Task: estimate the transition-state theory on r2SCAN+rVV10 result for the reaction O-[C4H12NSi]* + MoO2Cl2 → O-MoOCl2(O[C4H12NSi])* at a full inhibitor layer of bis(dimethylamino)dimethylsilane (bound by SiMe2(NMe2)2 + H* → SiC4H12N* + C2H7N; 1.8 per nm²), less one molecule per cell, on a-Al$_{2}$O$_{3}$ slab with 7.2 surface OH per nm² (1.11 nm² periodic slab, gas held at 10 Pa) (remark: not checked against measurements; an unconfirmed saddle; one patch of a glass that a learned potential made; other bonds change too; the slab has a lower form; with estimated vibrations).
Answer: log10 of the frequency factor for reaction of the adsorbed molecule in s⁻¹ at 400 °C 13.2 and log10 of the first-order rate constant for reaction of the adsorbed species, in s⁻¹, at 400 °C 4.1

Q: What does r2SCAN+rVV10 give for the etch step (*O)Si(CH3)3 + H2O(g) → *OH + Si(CH3)3(OH)(g) (H2O breaking the last Si-O back bond) on hydroxylated (101) face of α-cristobalite (SiO$_{2}$) bearing 4.9 Q³ silanols per nm² (1.63 nm² supercell) (remark: so low a frequency is only rough)?
A: The lower limit on the imaginary-mode frequency ν$_{i}$ at the saddle point is 178 cm⁻¹.

Task: estimate the r2SCAN-D4//ωB97X-D3(BJ) result for the gas-phase dissociative ionization e⁻ + Fe(chd)(CO)2 → Fe(CO)2⁺ + chd + 2 e⁻ (chd: 1,3-cyclohexadiene) (remark: not checked against measurements; a ground state's spin is unsure).
Answer: thermodynamic threshold (T = 0 K) 9.35 eV

Q: What does PBEsol on rescaled r2SCAN geometries give for a freestanding (110) thin film (t = 1.06 nm) of IrAl intermetallic (Pm-3m) (5-layer slab) (remark: this method missed its lab check on elements' work functions)?
A: The work function is 5.12 eV.

Task: estimate the HSE06 on r2SCAN+rVV10 geometries result for tetragonal (P42/nmc) ZrO2 with Y on 12.5% of the cation sites and compensating vacancies on 3.12% of the O sites (stress-free, one quasi-random Zr28Y4O62 cell) (remark: the same calculation in r2SCAN+rVV10 missed its lab check; a more distorted form of the stress-free polar phase is lower).
Answer: energy above the polar orthorhombic phase (Pca2_1) -42.5 meV per formula unit

Q: What does scalar-relativistic CCSD(T) give for the argon–rhodium neutral-atom pair in isolation (lowest electronic state found, relative to the separated-atom limit) (remark: not checked against measurements; less sure, as one determinant describes the pair poorly)?
A: The pair potential V(r) at r = 2.4 Å is 0.171 eV.

Q: What does r2SCAN-D4//ωB97X-D3(BJ) give for the IrF$_{2}$ + O channel of gas-phase IrOF$_{2}$ dissociation (remark: not checked against measurements; includes a large, rough spin-orbit shift)?
A: The BDE at 0 K is 4.85 eV.

Task: estimate the HSE06 on r2SCAN+rVV10 geometries result for Ti impurity replacing Hf at the 180° DW on (010) in the polar o-phase (Pca2_1) of Hf$_{0.5}$Zr$_{0.5}$O$_{2}$ (Pbca-like wall with tetragonal mode reversed and polar layers in registry, layered cation order along c, q = 0, defect at (0, 0, 0) in the nonpolar parent cell, one defect per 53 Å² of wall, wall motion with O passing through the cation plane) (remark: not checked against measurements).
Answer: activation energy of the single wall step that crosses the defect, taken in the easier direction 0.742 eV, activation energy of the single wall step that crosses the defect, taken in the harder direction 0.757 eV, overall energy barrier for the domain wall to pass the defect, easier direction 0.905 eV, maximum cumulative energy rise as the domain wall passes the defect, harder direction 0.905 eV and pristine-wall migration barrier for the same area of wall 0.849 eV

Q: What does PBEsol give for the band of the O-H stretch of weakly hydrogen-bonded OH bonded to two Zr (one mode per cell) at the reacting site after the step O-H* + MoO2Cl2 → O-MoO2Cl* + HCl on hydroxyl-covered monoclinic ZrO$_{2}$(-111) with 4.5 bridged OH groups per nm² (1.3 nm² supercell) (remark: not checked against measurements; the product may have lower forms)?
A: The per-cell infrared absorption intensity for light polarized normal to the surface is 18 km/mol.

Q: What does harmonic transition-state theory on RPBE//rev-vdW-DF2 give for Al(CH$_{3}$CH(CH$_{2}$)CH$_{3}$)I* → Al(CH$_{3}$CH(CH$_{2}$)CH$_{3}$)* + I* on the Al-terminated γ-TiAl(110) surface?
A: The 200 °C forward rate constant, log10(k/s⁻¹) is 12.6, the 300 °C forward rate constant, log10(k/s⁻¹) is 12.5, the 400 °C forward rate constant, log10(k/s⁻¹) is 12.5 and the base-10 logarithm of the per-site reverse rate constant in s⁻¹ at 300 °C and unit coverages is 11.6.

Task: estimate the r2SCAN+rVV10 result for a hexagonal wurtzite AlN(0001) slab between the N-terminated (111) surfaces of two HfN electrodes shorted together (8 cation planes thick, rock-salt HfN strained to fit the film, abrupt single-domain model, at the interface that the polarization points away from) (remark: not checked against measurements).
Answer: areal number density of nitrogen–nitrogen contacts between film and electrode 12.0 per nm², d$_{min}$(film N–electrode N) 1.53 angstrom and N–N distance averaged over contacts spanning the film–electrode interface 1.53 angstrom

Q: What does HSE06 give for a vacancy of O next to interstitial H in beta-Ga2O3 (C2/m) (on the O site with 3 Ga neighbours at a mean 1.91 Å, net spin 1 μB at charge +2 and 0 μB at charge +1, in a metastable form at charge +1) (remark: one charge is never the lowest (negative U); the pair isn't bound at some charges; the host also self-traps holes; such values missed their lab check)?
A: The spectral width of the emission at T = 0 K (h⁺ capture, initial q = +1) is 0.51 eV.

Q: What does ωB97M-V/SMD//B3LYP-D4 with 12 explicit outer waters give for aqueous [RuBr(H2O)5]²⁺ (octahedral, doublet)?
A: The sum of IAO charges on the outer-shell water molecules is 0.81 e.

Q: What does rev-vdW-DF2 give for chlorine abstraction from adsorbed Al(CH$_{3}$CH(CH$_{2}$)CH$_{3}$)3Cl by the aluminum/cobalt-terminated (110) face of CoAl to leave Al(CH$_{3}$CH(CH$_{2}$)CH$_{3}$)3 and Cl on the surface (remark: this method missed its lab check; the program warned about an electronic state; the barrier may be too low, as DFT didn't follow the whole path)?
A: The forward activation barrier from the adsorbed reactant is 0.23 eV.

Q: What does r2SCAN give for the $\mathrm{V_{Hf}}$ defect in polar orthorhombic hafnium oxide (Pca2$_{1}$) (M$_{tot}$ = 1 μ_B at q = -3, M$_{tot}$ = 0 μ_B at q = -4, metastable state at q = -4) (remark: one charge is never the lowest (negative U); this method missed its lab check)?
A: The (3-/4-) level relative to the valence band maximum is 1.15 eV and the (3-/4-) level's depth below the conduction band minimum is 3.78 eV.

Q: What does rev-vdW-DF2 with spin-orbit coupling give for a 3-layer stack of GaSe in AbbA BccB CbbC stacking (sites lettered from the bottom, anions in capitals) (remark: not checked against measurements)?
A: The calculated bandgap is 1.14 eV.